compound, case, functional, remark, thermodynamically stable charge state for E_F at the GaAs valence band maximum [e], q (E_F at GaAs CBM) [e]
Ga_As near the HfO2/GaAs(110) interface, "3.1 Å into the GaAs from interface 1, the upper (110) face of GaAs against HfO2, at a site bonded to 4 Ga", HISS, one site in one model; shallow levels aren't counted; includes a wider rearrangement of the stack, 2, -2
a Ga vacancy near the interface of Al2O3 on Ga-terminated GaAs(001), "6.1 Å into the GaAs from interface 1, the upper cation-terminated (001) face of GaAs against Al2O3, at a site bonded to 4 As", HSE06, one site in one model; shallow levels aren't counted; the defect moves or rebonds away from this site, 1, -3